Simulation summary

r2SCAN predicts that an O atom (bonded to 3 In; 3.13 Å from the defect) at an O vacancy holding two H (charge 0; as two H on metals; the missing O was bonded to 2 In, 1 Ga and 1 Zn; nearest metals In at 2.1 Å, In at 2.1 Å, Ga at 2.3 Å, Zn at 2.8 Å and Ga at 3.3 Å) in amorphous multicomponent oxide with In, Ga and Zn cations in a mole ratio of 3:1:2 (remark: not checked against measurements; a learned potential made the glass; includes a lasting rearrangement of the glass; with the core hole its sign may differ) has an initial-state O 1s core-level shift (CLS) from the mean O binding energy in the defect-free film of -0.87 eV and an initial-state O 1s core-level shift (CLS) from the same atom's binding energy in the pristine structure of 0.01 eV.
HSE06-D3(BJ)//r2SCAN+rVV10 with a CCSD(T) cluster correction gives the reaction PH3(g) → PH2* + H* (dissociative adsorption) at two bonded surface atoms (bare Ge and bare Ge) on otherwise H-terminated Si(110) (1.25 nm² slab cell) (remark: r2SCAN+rVV10 missed its lab check on barriers) an activation barrier relative to the adsorbed state of 0.96 eV, a transition-state energy relative to the separated reactants of 0.05 eV and an E_a,rev of 1.87 eV.
B2GP-PLYP-D3(BJ)//ωB97X-D3(BJ) predicts that gaseous Fe(CO)3(OH2)⁺ (quartet, cation of: aquatricarbonyliron) (remark: a ground state's spin is unsure) has an electronic spin-state splitting E_doublet − E_quartet of 0.02 eV.
r2SCAN+rVV10 gives AlN (wurtzite), B content 4.17% of cation sites ((0001) thin film under +2% biaxial strain, one quasirandom Al46B2N48 supercell, monodomain state) (remark: this method missed its lab check) an effective thin-film piezoelectric coefficient d33,f (substrate-clamped, along the surface normal) of 5.69 pm/V.
r2SCAN ΔSCF on r2SCAN+rVV10 geometries predicts that a Cl atom (bonded to Al) of intact adsorbed AlCl3 on bare (111)-oriented aluminum surface (θ = 0.91 nm⁻²) (remark: not checked against measurements) has a ΔBE_initial(Cl 2p3/2) vs. Cl bonded to Al in AlCl3(g), with Φ of the adsorbate-free surface added of -1.33 eV.
RPBE//rev-vdW-DF2 predicts that the reaction C2H5* + O* → C2H4* + OH* on Mo(111) (remark: not checked against measurements) has a ΔE_r (each adsorbed species calculated separately) of 0.10 eV.
HSE06 ΔSCF on r2SCAN geometries predicts that an O atom (neighbours Ga at 1.85 Å (which has 4 O), In at 2.11 Å (5 O), In at 2.12 Å (6 O)) in InGaZnO4 (amorphous, low density, 4.75 g/cm³) (defect-free, melt-quenched sample 8) (remark: not checked against measurements; a learned potential made the glass) has an O 1s core-level shift (CLS) from the mean O binding energy in the pristine film of -0.14 eV.
PBEsol gives a single Cu adatom at a close-packed step, with Zn in every second site of its edge, of Cu(100) (remark: the same calculation in r2SCAN+rVV10 missed its lab check on metal adatoms; the added element's arrangement is assumed) an E_ads at the step foot (vs. free atom, negative = bound) of -3.787 eV.
r2SCAN+rVV10 predicts that P21/c HfO2 with 6.25% of the cations replaced by Sc, charge-balanced by O vacancies at 1.56% site concentration (epitaxially strained to the (001) plane of the polar phase at -1% biaxial strain, in its own lowest-energy orientation, single Hf30Sc2O63 SQS) has a mass density ρ of 9.957 g cm⁻³ and an effective polar vibrational mode frequency of 358 cm-1.
r2SCAN+rVV10 predicts that polar orthorhombic (Pca21) Hf0.5Zr0.5O2 with Al on 3.12% of the cation sites and F on 1.56% of the anion sites (stress-free, one quasi-random Zr16Hf15AlO63F cell, lowest unconstrained path found for polarization reversal in 32 formula units) has a V_TS per cation of 33.49 Å3 and a calculated band-gap energy (at the transition state) of 4.76 eV.
HSE06 + Boltzmann transport with a constant mean free path gives La4C5Cl2 [C2/m] (r2SCAN-relaxed structure, b < c < a) (remark: not checked against measurements) a transverse orbital magnetoresistance ratio averaged over three axes for field times mean free path of 100 T nm of 5.8 %, a transverse orbital magnetoresistance ratio averaged over three axes for field times mean free path of 1000 T nm of 98 %, a longitudinal orbital MR (three-axis average, field × mean free path = 100 T nm) of 2.9 % and a longitudinal orbital MR (three-axis average, field × mean free path = 1000 T nm) of 38 %.
r2SCAN+rVV10 predicts that Hf(NMe2)4 adsorbed on W(110), with half a layer of O in threefold hollows (2×1) (adsorbed without dissociation, 0.88/nm²) (remark: partly dissociated, with a bond stretched by over 18%; at best metastable, as a reacted form is lower in r2SCAN+rVV10) has a slab deformation energy of 0.82 eV, an adsorbate contribution to the deformation energy of 2.91 eV, an interaction energy between the distorted adsorbate and distorted surface of -6.75 eV and a non-local van der Waals contribution to the adsorption energy of -1.42 eV.
HSE06 predicts that the nitrogen dangling bond (two silicon neighbors) with added hydrogen close to the interface between Si3N4 and (001) silicon (a-Si3N4 side of interface 2, d = 1.4 Å) (remark: one site in one model) has a net magnetic moment (spin only) in charge state 0 of 0.00 Bohr magnetons.
r2SCAN + a Boltzmann size-effect model predicts that ScNi [Pm-3m] (single-crystalline, (001) top surface, in-plane current with I ⟂ [100], specularity parameter p = 0 at all surfaces) (remark: not checked against measurements; its bulk resistivity comes from a calculation that missed its lab check) has a thin-film resistivity at 295 K and 5 nm thickness of 12.0 μΩ cm, a thin-film resistivity at 295 K and 10 nm thickness of 10.3 μΩ cm and a thin-film resistivity at 295 K and 20 nm thickness of 9.30 μΩ cm.
PBEsol on HSE06 geometries gives a Ga monovacancy in β-Ga2O3 [C2/m] (charge -2, spin 1/2, on the Ga site with 4 O at a mean 1.84 Å, about Cs symmetry, nucleus: Ga with 6 O at 1.91 to 2.11 Å, 1.98 Å from the atom with the most spin, mean of 2 alike) (remark: the state is in doubt) a ⁶⁹Ga quadrupolar coupling constant C_Q of 11.1 MHz and a spin density integrated over the atom's Voronoi cell of -0.006 electrons.
LAK predicts that Mg on Si's site in a stack of amorphous SiO2 between Ru(0001) electrodes with 1.1 more O per nm² (2.8 Å from the electrode's outer plane at interface 1, at a site bonded to 4 O, 10.5×10¹³ per cm²) (remark: one site in one model; another form of the defect shifts it differently; only its sign was checked against measurements) has a shift in electron barrier height (positive if the EWF increases) of 1.29 eV.
RPBE//rev-vdW-DF2 predicts that cyclo[CH2CH2CH2CH2CH2] adsorbed on Si-terminated ZrSi2(021) (axes c < a < b) (remark: the same calculation in rev-vdW-DF2 missed its lab check) has a chemisorption or physisorption energy (negative if bound) of 0.25 eV and a formation energy (reference species: CH4(g), H2(g)) of 4.35 eV.
DD-r2SCAN predicts that a Si monovacancy in β-Si3N4 (spin-polarized, total moment 1 μB at charge state -3 and 0 μB at charge state -4) (remark: an unsure charge correction) has a transition level ε(3-/4-) measured from the VBM of 3.97 eV and a transition level ε(3-/4-) measured down from the CBM of 2.98 eV.
PBEsol predicts that a (110)-oriented SrTiO3/BaTiO3 perovskite superlattice (1 and 1 cation planes in turn, stress-free, space group Pm, pseudocubic axes a ≤ b) (remark: not checked against measurements; the cell is polar, so this may be a frozen ferroelectric's response; omits the quantum motion that keeps real SrTiO3 non-polar) has an ionic polarization calculated from formal charges of 19.0 μC/cm2.
r2SCAN predicts that an O atom (bonded to 3 In; 2.70 Å from the defect) at interstitial H (charge -1; as a hydroxyl; nearest metals Ga at 2.4 Å, Ga at 2.7 Å, In at 2.7 Å, Ga at 2.8 Å and Ga at 3.1 Å) in amorphous multicomponent oxide with In, Ga and Zn cations in a mole ratio of 2:1:1 (remark: not checked against measurements; a learned potential made the glass; the structure isn't a minimum in HSE06; it may ionize in a larger cell; metals trap two of the electrons, and in HSE06 such forms are almost never as stable as charge +1; without the cell's charged background, about 0.2 eV higher per unit of positive charge; with the core hole its sign may differ) has an initial-state O 1s core-level shift (CLS) from the mean O binding energy in the defect-free film of -0.47 eV and an initial-state O 1s core-level shift (CLS) from the same atom's binding energy in the pristine structure of -0.16 eV.
r2SCAN predicts that an interstitial W atom in GaN (total magnetic moment 0 μB for q = +6 and 1 μB for q = +5, metastable configuration at q = +5) (remark: the same atoms are lower as another defect; an unsure charge correction; one charge would lose its carrier to a band) has a mass-weighted structural difference ΔQ = (Σ m_i ΔR_i²)^½ between charge states +6 and +5 of 2.79 amu^½ Å and a largest atomic displacement between the +6 and +5 charge states of 0.16 Å.
r2SCAN-D4/SMD//B3LYP-D4 predicts that the aqueous-phase reaction of H3PO4 with Ge(OH)3(OGeH3) to form P(O)(OH)2(OGe(OH)3) and GeH3(OH) (1 mol dm⁻³ in pure water, undissociated forms, no explicit solvent) (remark: checked against only a few measurements) has a ΔG of reaction (25 °C) of 5.0 kJ mol⁻¹.
PBE0-D3(BJ) predicts that the gas-phase reaction CH2NH → HCN + H2 (remark: the same calculation in ωB97M-V missed its lab check on main-group barriers) has a ΔH‡(298 K), single step of 393.8 kJ mol⁻¹ and an activation entropy at 298 K and 1 bar (one step) of 5 J/(mol K).
ωB97M-V/SMD//B3LYP-D4 predicts that the aqueous oxidation of the Si-Sn bond of Si(OH)3-SnH3 (a cluster model of SiGeSn) by HO2⁻ (3 further explicit waters, etchant at 1 mol/L, multistep oxidation) (remark: this method missed its lab check; in ωB97M-V/SMD it lies below a neighboring minimum, so is no barrier from that side) has a Gibbs energy at 25 °C of the 2nd TS (forming bond Sn–O, breaking bonds Si–Sn and O–O, one hydrogen transfer) minus that of the separated reactants of -5.5 kJ mol⁻¹.